Simulation summary

Pb7S2Se3Te2 (P-1, triclinic), Bi at the Se position (Bi_Se) (site 1 of 2), 1 in every 6 substituted | PET-OMAD-S (machine-learned potential) | substitution energy E_sub: 1.6 eV
Ti6VRh5 (C2/m, monoclinic), Cu at the Rh position (Cu_Rh) (next to 4 Rh, 8 Ti and 2 V), 1 in every 15 substituted | HSE12s | electronic density of states near the Fermi level (within about 0.4 eV): 0.503 states/eV per atom
Pt3Al (Pm-3m), (311) surface, 4.7 Å film | r2SCAN+rVV10 | vacuum work function: 5.3 eV
TiPdP, (001)-oriented film, roughly 11 angstroms thick, using the ordered phase's crystallographic axes, outermost titanium atoms replaced by zirconium | DFT (PBEsol) | mean NN distance: 2.452 angstrom | height difference Δz between the highest and lowest atoms: 9.806 angstrom | substituent–host NN distance in the slab: 2.588 angstrom
21R-SiC (R3m) | rMS-RPBEl | computed widest DOS gap near the Fermi level EF: 1.976 eV | computed HOMO-LUMO gap: 1.976 eV [measured: band gap = 2.86 eV (21R, 4.2 K, indirect, exciton gap (exciton binding energy not added))]
Zn4As2Se (Cmcm) | DFT (PBEsol) | unit-cell edge length a: 6.516 angstrom | b-axis lattice constant: 11.16 angstrom | c-axis lattice parameter: 7.969 angstrom
MnFePdNi (P3m1, trigonal), (11-20) face, film 7.7 angstroms in thickness | DFT (PBEsol) (remark: doubtful) | net magnetic moment μ: 0.6 Bohr magnetons per atom
Y2Sc2In2O (I4/mmm, tetragonal) | r2SCAN meta-GGA | formation enthalpy: -1.4 eV/atom
SnH2F2 (P21, monoclinic), isolated sheet, thickness of 2 layers | HSE06+D3(BJ) | ionisation energy: 6.5 eV
ZrV4Mo (F-43m), Cr substituting for V, 1 in 16 | optB86b-vdW (remark: doubtful: it includes the strain energy of another functional's geometry) | substitution energy E_sub: -0.2 eV
Mo3VSe7Te (Cm, monoclinic), isolated sheet, 1 layer thick | rVV10 (remark: doubtful) | vacuum work function: 5.5 eV
Ag4CdGe2S7 (Cc, monoclinic), Pb at the Ge position (Pb_Ge) (site 2 of 2), 1 in every 4 substituted | r2SCAN meta-GGA | unit-cell edge length a: 17.75 angstrom | b-axis lattice constant: 6.928 angstrom | c-axis lattice parameter: 10.63 angstrom | avg. dopant–NN distance (4 neighbors): 2.534 angstrom | relative variation of the volume per atom: 2.805 %
Mn2PtGe (P4/mmm, tetragonal) | PBEsol+DMFT | largest long-lived d-shell local moment in the paramagnetic state: 3.479 Bohr magnetons | max. d-shell μ_inst: 3.651 Bohr magnetons
SrWO4 (I41/amd, tetragonal) | HSE06+BSE | binding energy Eb of the lowest-energy direct exciton: 2.093 eV | lowest optically allowed excitonic transition energy: 4.428 eV | n_BSE(589 nm): 1.828 [measured: SrWO4 (I41/a): refractive index = 1.8719 (at 589 nm, along c)]
Sc5AsTe5 (C2/m, monoclinic), (100) face, film 18.1 angstroms in thickness | r2SCAN meta-GGA | electronic density of states near the Fermi level (within about 0.2 eV): 0.527 states/eV per atom
Mg2YSnN (P4/mmm, tetragonal), neutral vacancy on the Sn sublattice (V_Sn), pure-element reservoirs, 30-atom supercell | r2SCAN+D3(BJ)+SOC (remark: doubtful: it includes the strain energy of another functional's geometry) | E_f: 3.6 eV
Ba3P2O8 (R-3m, rhombohedral), Si at the P position (Si_P), 1 in every 8 substituted | r2SCAN meta-GGA | unit-cell edge length a: 5.627 angstrom | c-axis lattice parameter: 21.06 angstrom | avg. dopant–NN distance (4 neighbors): 1.629 angstrom | relative variation of the volume per atom: 0.509 %
K3DyV2O8 (P-3m1, trigonal), P at the O position (P_O) (2-fold site), P doping level: 12.5% | HSE06 hybrid DFT (remark: not the ground state; doubtful: the run may have ended in a false, metastable or unconverged electronic or spin state) | computed widest DOS gap near the Fermi level EF: 1.990 eV | computed HOMO-LUMO gap: 0.257 eV | maximum atom-resolved spin moment: 5.133 Bohr magnetons
CaSnN2 (I-42d, tetragonal), O at the N position (O_N), 1 in every 16 substituted | DFT (PBEsol) | substitution energy E_sub: -2.1 eV
Ba2Ag4Zn3Ga (C222, orthorhombic), Pt at the Ag position (Pt_Ag) (site 1 of 3), 1 in every 12 substituted | r2SCAN meta-GGA | electronic density of states near the Fermi level (within about 0.4 eV): 0.470 states/eV per atom
K2ZnSi2O6 (C2221, orthorhombic), S at the O position (S_O) (site 4 of 4), 1 in every 24 substituted | r2SCAN+rVV10 | computed widest DOS gap near the Fermi level EF: 4.175 eV | computed HOMO-LUMO gap: 4.175 eV
UBiTe (P4/nmm, tetragonal), (001) face, film 8.9 angstroms in thickness | DFT-LDA | net magnetic moment μ: 0.9 Bohr magnetons per atom
Cu2O (P43212), (101) surface, 10.5 Å film | BEEF-vdW (remark: doubtful: it includes the strain energy of another functional's geometry) | surface energy γ: 0.3 J/m²
SrY4Rh5 (P4/mmm, tetragonal), (110) face, film 7.2 angstroms in thickness | MACE-MPA-0 (machine-learned potential) | surface energy γ: 1.0 J/m²
Cs2Ni3S4 (Fmmm), neutral S vacancy, 36-atom cell | DFT-LDA | computed widest DOS gap near the Fermi level EF: 0.617 eV | computed HOMO-LUMO gap: 0.617 eV
FePdSb4 (P21/c), (001) surface, 12.8 Å film | DFT (PBEsol) | surface energy γ: 0.5 J/m²
Cd3MgS2Se2 (C2/m, monoclinic) | HSE06 hybrid DFT | computed Eg: 1.2 eV
Sc5P4O (I4, tetragonal), La at the Sc position (La_Sc) (13-fold site), 1 in every 15 substituted | r2SCAN meta-GGA | unit-cell edge length a: 8.342 angstrom | c-axis lattice parameter: 5.260 angstrom | average distance from the impurity site to its closest neighbour: 2.490 angstrom | relative variation of the volume per atom: 4.238 %
Ge6Si5C (Pmm2, orthorhombic) | MS-PBEl | electronic density of states near the Fermi level (within about 0.4 eV): 0.060 states/eV per atom
MnAl (Pm-3m, cubic) | PBEsol+DMFT | largest long-lived d-shell local moment in the paramagnetic state: 2.494 Bohr magnetons | max. d-shell μ_inst: 2.920 Bohr magnetons
Rh5Co8Ni3 (P3m1), Fe substituting for Co (site 4 of 8), 12.5% Fe | r2SCAN meta-GGA | unit-cell edge length a: 2.586 angstrom | c-axis lattice parameter: 32.94 angstrom | avg. dopant–NN distance (12 neighbors): 2.576 angstrom | relative variation of the volume per atom: 0.591 %
Ca2ZnNAs (P21/m) | N12 | computed Eg: 0.7 eV